Computed values

- α-cristobalite SiO2(101) with 4.9 single silanols per nm², band of the antisymmetric Sn-N stretch of N bonded to two C and Sn (mixed with the skeletal bend at N bonded to two C and Sn; 2 modes per cell) at the reacting site after the step O-SiMe3* + Sn(NMe2)4 → O-Sn(NMe2)3* + SiMe3(NMe2) (earlier: SiMe3(NMe2) binds at O-H and loses NMe2 as HNMe2), 1.6 nm² cell: rev-vdW-DF2 (remark: the product may have lower forms) mean length of the stretching bonds 2.065 Å